Computed values

When W2MoSi6 (C222) (+3% biaxial strain in the (001) plane) is calculated with DFT-PBEsol, the lowest optical phonon frequency at Γ (imaginary shown as negative) is 146.6 cm⁻¹. We ran SevenNet-l3i5 (machine-learned potential) on cubic potassium trifluorostannate(II) (Pm3̄m) and found that its lowest optical phonon frequency at Γ (imaginary shown as negative) is -112.5 cm⁻¹. When rhombohedral aluminum carbide (R3̄m) (+1.2% biaxial strain in the (11-20) plane) is calculated with DFT-PBE, the lowest optical phonon frequency at Γ (imaginary shown as negative) is 168.1 cm⁻¹. When tetragonal K₂CdF₂I₂ (P4/mmm) is calculated with DFT (LDA), the lowest optical phonon frequency at Γ (imaginary shown as negative) is 38.72 cm⁻¹. When a freestanding sheet of molybdenum disulphide is calculated with DFT-PBE, the lowest optical phonon frequency at Γ (imaginary shown as negative) is 275.3 cm⁻¹. When orthorhombic Ca₂HfSnO₆ (Amm2) is calculated with SevenNet-0 (machine-learned potential), the lowest optical phonon frequency at Γ (imaginary shown as negative) is -161.3 cm⁻¹. We ran DFT (LDA) on a freestanding sheet of tungsten disulfide (-1.5% biaxial strain in its plane) and found that its lowest optical phonon frequency at Γ (imaginary shown as negative) is 301.7 cm⁻¹. We ran CHGNet 0.3.0+D3(BJ) (machine-learned potential) on antiperovskite Ca₃SnO and found that its lowest optical phonon frequency at Γ (imaginary shown as negative) is -99.68 cm⁻¹. We ran DFT-PBEsol on trigonal ordered GaP₀.₅As₀.₅ (P3m1) and found that its lowest optical phonon frequency at Γ (imaginary shown as negative) is 63.71 cm⁻¹. When rock-salt silver chloride (+1.5% uniaxial strain along [110]) is calculated with DFT-PBEsol, the lowest optical phonon frequency at Γ (imaginary shown as negative) is 110.0 cm⁻¹, the mean clamped-ion dielectric constant is 5.468 and the n∞ (orientational average) is 2.338. When unstrained AgCl (Fm-3m) is measured, the refractive index is 2 (infrared). When unstrained AgCl (NaCl type, Fm-3m) is measured, the electronic permittivity is 4.01. When orthorhombic Sn₂GeSiO₈ (Cmm2) is calculated with DFT-PBE, the lowest optical phonon frequency at Γ (imaginary shown as negative) is 137.5 cm⁻¹. When InS (P-6m2) is calculated with SevenNet-0+D3(BJ) (machine-learned potential), the lowest optical phonon frequency at Γ (imaginary shown as negative) is 20.85 cm⁻¹. When trigonal In₂Ga₃AlSb₆ (P3m1) is calculated with PET-MAD-S 1.6 (machine-learned potential), the lowest optical phonon frequency at Γ (imaginary shown as negative) is 24.94 cm⁻¹. We ran PET-MAD-S 1.6 (machine-learned potential) on orthorhombic GaAl₂Sb₃ (Imm2) and found that its lowest optical phonon frequency at Γ (imaginary shown as negative) is 58.90 cm⁻¹. We ran PET-OMAD-S+D3(BJ) (machine-learned potential) on WMoS4 (P-6m2) (+1.5% uniaxial strain along [0001]) and found that its lowest optical phonon frequency at Γ (imaginary shown as negative) is 34.13 cm⁻¹. We ran DFT-PBE on tetragonal calcium disulfide (I4/mmm) and found that its lowest optical phonon frequency at Γ (imaginary shown as negative) is 73.24 cm⁻¹. We ran DFT-r2SCAN on cubic MgCd₂TeO₆ (Fm3̄m) and found that its lowest optical phonon frequency at Γ (imaginary shown as negative) is -311.0 cm⁻¹. When Sc2InGaO6 (P-6m2) is calculated with SevenNet-0 (machine-learned potential), the lowest optical phonon frequency at Γ (imaginary shown as negative) is -115.0 cm⁻¹. When orthorhombic Ca₃ZnF₈ (Cmmm) is calculated with PET-MAD-S 1.6 (machine-learned potential), the lowest optical phonon frequency at Γ (imaginary shown as negative) is -72.12 cm⁻¹. We ran SevenNet-l3i5 (machine-learned potential) on YLu2F9 (P-3m1) and found that its lowest optical phonon frequency at Γ (imaginary shown as negative) is 35.21 cm⁻¹. When cubic Ge₇C (P4̄3m) is calculated with DFT-PBEsol, the lowest optical phonon frequency at Γ (imaginary shown as negative) is 80.02 cm⁻¹. When rhombohedral ordered PbSe₀.₅Te₀.₅ (R3̄m) (+1% biaxial strain in the (0001) plane, other dimensions held) is calculated with DFT-PBE, the lowest optical phonon frequency at Γ (imaginary shown as negative) is -28.21 cm⁻¹. When rhombohedral ordered AlAs₀.₅Sb₀.₅ (R3m) is calculated with PET-OMat-S+D3(BJ) (machine-learned potential), the lowest optical phonon frequency at Γ (imaginary shown as negative) is 52.97 cm⁻¹. We ran DFT-PBEsol on TiGeO4 (Cmmm) and found that its lowest optical phonon frequency at Γ (imaginary shown as negative) is 110.8 cm⁻¹.